DFT results

With r²SCAN+rVV10, we obtain for the TaN (10-10) (P-6m2)/SiGe (110) (F-43m) interface a shortest distance across of 1.79 Å and an interface dipole of 1.20 eV.
With a dielectric-dependent hybrid + SOC, we obtain for the interface of PbTiO3 with Sr0.5Ba0.5TiO3 grown on NdGaO3(001) a hole barrier from the first layer into the second of 0.994 eV, a calculated first layer's gap of 2.313 eV and a calculated second layer's gap of 3.298 eV.
With HSE06 + SOC, we obtain for the interface of Hg0.25Zn0.3125Mg0.4375S0.75Se0.25 with Zn0.875Cd0.125S0.6875Te0.3125 grown on ZnSe(001) an electron barrier from the first layer into the second of 0.374 eV, a hole barrier from the first layer into the second of -0.812 eV, a calculated first layer's gap of 2.385 eV and a calculated second layer's gap of 1.947 eV.
Calculations on I-42d SiO2(001) on Fm-3m BaTe(100) with r²SCAN+rVV10 yield a work of separation of 1.68 J/m², a shortest distance across of 2.51 Å and an interface dipole of 2.59 eV.
Calculations on the RuO2 (101) (rutile type)/Ni (111) interface with r²SCAN+rVV10 yield a work of separation of 2.74 J/m², a work of adhesion (at most twice the metal's surface energy) of 2.74 J/m², a contact angle of 84 degrees and a spacing of 1.39 Å.
Calculations on the PdS (101) (P42/m)/BP (110) (F-43m) interface with r²SCAN+rVV10 yield a work of separation of 1.60 J/m², a shortest distance across of 1.91 Å and an interface dipole of 0.09 eV.
Calculations on the BeO (10−10) (wurtzite type)/Nb (110) interface with r²SCAN+rVV10 yield a spacing of 2.37 Å.
Calculations on the Ta2B (101) (CuAl2 type)/Mo (110) interface with r²SCAN+rVV10 yield a work of separation of 4.95 J/m², a work of adhesion (at most twice the metal's surface energy) of 4.95 J/m², a contact angle of 62 degrees and a spacing of 1.94 Å.
With r²SCAN+rVV10, we obtain for the Ta2O5 (100) (B-type pentoxide type)/Os (0001) interface a spacing of 2.05 Å.
With r²SCAN with HSE06 band edges, we obtain for a Sc5Si3/Si (111) stack, with interfacial Al (remark: this method failed its lab check) an electron barrier of 0.15 eV and a hole barrier of 0.97 eV.
With r²SCAN+rVV10, we obtain for the Ga (111) (Cmce)/CaTa4O11 (10-12) (P6322) interface a shortest distance across of 1.92 Å.
Calculations on an YGa2/GaAs (110) stack with r²SCAN with HSE06 band edges (remark: this method failed its lab check) yield an electron barrier of 0.48 eV and a hole barrier of 0.74 eV.